Calculated properties

| formula | symmetry | case | theory | remark | relaxation energy (charge +1, from the geometry of charge 0) [eV] | Huang Rhys factor (charge +1, from the geometry of charge 0) | effective phonon energy (charge +1, along the +1/0 configuration coordinate) [meV] | relaxation energy (charge 0, from the geometry of charge +1) [eV] | Huang Rhys factor (charge 0, from the geometry of charge +1) | effective phonon energy (charge 0, along the +1/0 configuration coordinate) [meV] |
|---|---|---|---|---|---|---|---|---|---|---|
| monoclinic HfO2 | P21/c | (H_i–N_i) defect complex, net spin 1 μB at charge +1 and 0 μB at charge 0, in a metastable form at charge +1 | HISS | one charge is never the lowest (negative U); such values missed their lab check | 1.65 | 61 | 24 | 1.96 | 54 | 33 |